Computed values

crystal	space group	functional	remark	total magnetic moment per atom [μ_B/atom]
Mg7GaV8O16	P-1	r2SCANh	-	0.03
Ba24AlV7O40	I-4m2	r2SCAN+U	the magnetic order is undecided	0.03
WAs2Te2O10	#15	r2SCAN+rVV10	-	0.00
α-tricadmium diphosphide	#137	r2SCAN+rVV10	-	0.00
Rh2Eu5	#15	r2SCAN+rVV10	-	5.16
Ti2ScN2	#166	DFT (r2SCAN)	-	0.00
Fe2RhPt4Cu	P4mm	DFT (r2SCAN)	-	1.11
Gd4N2S3	#12	DFT (r2SCAN)	-	0.00
beta-molybdenum monoboride	#63	r2SCAN+rVV10	-	0.00
wurtzite aluminium antimonide	#186	HSE06+D3	-	0.00
Hf5YN4	#12	r2SCANh	-	0.00
SrSb2O4	#12	r2SCAN+rVV10	-	0.00